DFT results

Hg₂SeTe in No. 160, uniaxial strain ε = +1% along [0001]
functional: LAK
calculated energy gap: 0.0 eV

In₂GaAlS₆ in No. 187
functional: HSE06@PBE
calculated energy gap: 1.3 eV

Ru₃CoAl₆ in No. 156, uniaxial strain ε = +0.5% along [1-100]
functional: PBE
calculated energy gap: 0.0 eV

GaAlAs₂ in No. 156
functional: GW (G₀W₀@PBE)
calculated energy gap: 1.5 eV